First-principles data

When ScFeGe in I4/mmm, no. 139 is calculated with r2SCAN, the mean atomic volume is 16.5 Å³/atom.
We ran r²SCAN+rVV10 on SrCa3Ni in Pmn2_1, no. 31 and found that its mean atomic volume is 36.6 Å³/atom.
We ran r2SCAN on Fe6CoGe in R-3m, no. 166 and found that its mean atomic volume is 11.8 Å³/atom.
When Tl2BaTe2 in R-3m, no. 166 is calculated with r²SCAN+rVV10, the mean atomic volume is 38.2 Å³/atom.